{"formula": "HfTiCl8", "sg": "P2, #3", "case": "+3% axial strain in the [001] direction", "xc": "HSE06 hybrid DFT", "calculated direct band gap [eV]": 3.693}
{"formula": "TaW", "sg": "Cmmm, #65", "xc": "r2SCAN meta-GGA", "mean atomic volume [A^3/atom]": 16.8}
{"formula": "Hf2Zr2CN2", "sg": "R3m, #160", "case": "+0.75% (0001) biaxial strain", "xc": "GGA-PBEsol", "out-of-plane strain normal to (0001) [%]": -0.468}
{"formula": "HfCoP", "sg": "Pnma, #62", "xc": "CHGNet 0.3.0 (machine-learned potential)", "mean atomic volume [A^3/atom]": 13.7}
{"formula": "wurtzite ZnSe", "case": "+0.75% (0001) biaxial strain", "observed": "unstrained ZnSe (F-43m): static permittivity = 9.2 (300 K)", "xc": "GGA-PBEsol", "remark": "doubtful", "static k value": 10.1}
{"formula": "MgSi3", "sg": "P-6m2, #187", "xc": "GGA-PBEsol", "N(E) within ~0.2 eV of E_F [states/eV per atom]": 0.397}
{"formula": "Sc2Al2C2Ge", "sg": "R3m, #160", "xc": "GGA-PBEsol", "heat of formation [eV/atom]": 0.06}
{"formula": "beta-InSe", "sg": "P63/mmc", "case": "at 2 GPa", "xc": "PET-OMat-S+D3(BJ) (machine-learned potential)", "G_VRH [GPa]": 18.64, "Hill-averaged Young's modulus [GPa]": 48.91, "second-order elastic constant C11 [GPa]": 73.72, "second-order elastic constant C12 [GPa]": 32.18, "second-order elastic constant C13 [GPa]": 24.29, "second-order elastic constant C33 [GPa]": 80.98}